Task: estimate the r2SCAN result for TlV3O6(SeO3)2 (P6_3).
Answer: elastic modulus c11 98.0 GPa, elastic modulus c12 45.8 GPa, elastic modulus c13 12.1 GPa, elastic modulus c33 33.5 GPa and elastic modulus c44 16.4 GPa

Task: estimate the r2SCAN result for BaAu2(SO4)4 (C2/m).
Answer: elastic modulus c44 22.3 GPa, elastic modulus c55 15.9 GPa, elastic modulus c66 9.8 GPa, elastic modulus c15 9.1 GPa, elastic modulus c25 11.8 GPa and elastic modulus c35 13.2 GPa

Task: estimate the r2SCAN+rVV10 result for C7H5NO5Sr (P-1).
Answer: elastic modulus c44 11.8 GPa, elastic modulus c55 21.9 GPa, elastic modulus c66 16.6 GPa, elastic modulus c14 -5.7 GPa, elastic modulus c15 5.2 GPa and elastic modulus c16 -10.8 GPa

Q: What does r2SCAN give for Sr4Ga3Sn (Pmm2)?
A: The elastic modulus c44 is 20.6 GPa, the elastic modulus c55 is 21.8 GPa and the elastic modulus c66 is 30.8 GPa.

Q: What does r2SCAN give for MgZrNi4 (F-43m)?
A: The elastic modulus c11 is 244 GPa, the elastic modulus c12 is 128 GPa and the elastic modulus c44 is 94.0 GPa.

Q: What does r2SCAN give for Sc2RhIr (Fm-3m)?
A: The elastic modulus c11 is 251 GPa, the elastic modulus c12 is 123 GPa and the elastic modulus c44 is 72.4 GPa.

Task: estimate the r2SCAN result for TaPtAl (F-43m).
Answer: elastic modulus c11 279 GPa, elastic modulus c12 145 GPa and elastic modulus c44 106 GPa

Q: What does r2SCAN give for Au2Ga (Cmc21)?
A: The elastic modulus c11 is 122 GPa, the elastic modulus c12 is 101 GPa, the elastic modulus c13 is 109 GPa, the elastic modulus c22 is 175 GPa, the elastic modulus c23 is 114 GPa and the elastic modulus c33 is 203 GPa.

Q: What does r2SCAN give for SrY2S4 (Pnma)?
A: The elastic modulus c11 is 89.6 GPa, the elastic modulus c12 is 35.9 GPa, the elastic modulus c13 is 38.3 GPa, the elastic modulus c22 is 131 GPa, the elastic modulus c23 is 44.9 GPa and the elastic modulus c33 is 122 GPa.

Q: What does r2SCAN give for Ca2Ni2Ga3 (C2/m)?
A: The elastic modulus c46 is 2.0 GPa.

Q: What does r2SCAN give for LaFeGe2 (P-1)?
A: The elastic modulus c11 is 140 GPa, the elastic modulus c12 is 57.6 GPa, the elastic modulus c13 is 53.9 GPa, the elastic modulus c22 is 141 GPa, the elastic modulus c23 is 62.4 GPa and the elastic modulus c33 is 135 GPa.

Q: What does r2SCAN give for Ta6Ga5 (P63/mmc)?
A: The elastic modulus c11 is 278 GPa, the elastic modulus c12 is 128 GPa, the elastic modulus c13 is 111 GPa, the elastic modulus c33 is 334 GPa and the elastic modulus c44 is 104 GPa.

Q: What does r2SCAN give for Li2Ta2O3F6 (P3121)?
A: The elastic modulus c11 is 87.5 GPa, the elastic modulus c12 is 36.1 GPa, the elastic modulus c13 is 28.1 GPa, the elastic modulus c33 is 73.0 GPa, the elastic modulus c44 is 10.4 GPa and the elastic modulus c14 is -3.5 GPa.

Task: estimate the r2SCAN result for Sr2Pd3P3 (Immm).
Answer: elastic modulus c44 47.1 GPa, elastic modulus c55 57.2 GPa and elastic modulus c66 45.0 GPa

Task: estimate the r2SCAN result for Sn4O(PO4)2 (P21/c).
Answer: elastic modulus c46 1.0 GPa

Q: What does r2SCAN give for CaY2Sn9 (P4/mmm)?
A: The elastic modulus c11 is 74.6 GPa, the elastic modulus c12 is 48.3 GPa, the elastic modulus c13 is 49.8 GPa, the elastic modulus c33 is 74.3 GPa, the elastic modulus c44 is 29.3 GPa and the elastic modulus c66 is 30.0 GPa.

Task: estimate the r2SCAN result for NaMn(CN)3 (R-3).
Answer: elastic modulus c11 49.5 GPa, elastic modulus c12 20.9 GPa, elastic modulus c13 30.0 GPa, elastic modulus c33 56.8 GPa, elastic modulus c44 21.2 GPa and elastic modulus c14 -6.4 GPa

Q: What does r2SCAN give for Rb2KHoF6 (P2_1/c)?
A: The elastic modulus c11 is 49.2 GPa, the elastic modulus c12 is 31.4 GPa, the elastic modulus c13 is 24.4 GPa, the elastic modulus c22 is 52.8 GPa, the elastic modulus c23 is 21.1 GPa and the elastic modulus c33 is 58.5 GPa.

Q: What does r2SCAN+rVV10 give for SbAs3 (R3m)?
A: The elastic modulus c11 is 127 GPa, the elastic modulus c12 is 43.0 GPa, the elastic modulus c13 is 28.6 GPa, the elastic modulus c33 is 35.4 GPa, the elastic modulus c44 is 37.5 GPa and the elastic modulus c14 is 23.3 GPa.

Q: What does r2SCAN give for LaPdCu2Ga2 (Cmmm)?
A: The elastic modulus c44 is 47.7 GPa, the elastic modulus c55 is 50.5 GPa and the elastic modulus c66 is 41.2 GPa.

Q: What does r2SCAN+rVV10 give for C16H18Cu3N2O18P4 (P-1)?
A: The elastic modulus c44 is 24.9 GPa, the elastic modulus c55 is 20.0 GPa, the elastic modulus c66 is 28.8 GPa, the elastic modulus c14 is -2.4 GPa, the elastic modulus c15 is -7.8 GPa and the elastic modulus c16 is 7.7 GPa.

Task: estimate the r2SCAN result for Ag2RhF8 (C2/m).
Answer: elastic modulus c44 5.7 GPa, elastic modulus c55 7.7 GPa, elastic modulus c66 7.4 GPa, elastic modulus c15 16.6 GPa, elastic modulus c25 3.9 GPa and elastic modulus c35 7.7 GPa

Task: estimate the r2SCAN result for dimagnesium titanate (Pbam).
Answer: elastic modulus c44 121 GPa, elastic modulus c55 60.7 GPa and elastic modulus c66 105 GPa

Q: What does r2SCAN+U give for CoMn2V3(PO4)6 (P1)?
A: The elastic modulus c45 is -6.6 GPa, the elastic modulus c46 is 0.4 GPa and the elastic modulus c56 is 4.5 GPa.